Simulation summary

We ran r²SCAN on r²SCAN+rVV10 geometries on a surface Ti atom (bonded to 5 Si, and to O of the adsorbate; level with the adsorbate-free surface's top heavy atom) beside reacted O2 (split into 2 × O (on Si and Ti)) on clean C54 TiSi₂(001) surface (adsorbed at an areal density of 0.64/nm²) (remark: the thin slab distorts; the surface is metastable, as it has a lower form; other products may be lower) and found that its ground-state partial charge on Ti from Bader analysis is 1.45 e and its Bader atomic charge q(Ti) in the core-hole final state, hole charge counted is 1.05 e.

We ran r²SCAN on r²SCAN+rVV10 geometries on a surface Ti atom (bonded to 5 N, and to O of the adsorbate; 0.3 Å above the adsorbate-free surface's top heavy atom; one of 3 alike) beside the adsorbed product of the step RuO4 → RuO3* + O* on clean (100)-oriented TiN surface (adsorbed at an areal density of 0.86/nm²) (remark: may be in another magnetic state; the product may have lower forms) and found that its ground-state partial charge on Ti from Bader analysis is 1.99 e, its ground-state local spin moment of Ti is 0.00 μB and its spread of the Ti 2p3/2 initial-state shifts across like atoms (highest minus lowest) is 0.28 eV.